First-principles data

Mn₃Fe₅ in Pmm2, orthorhombic by DFT (LDA) -> net magnetic moment 0.0 μB per atom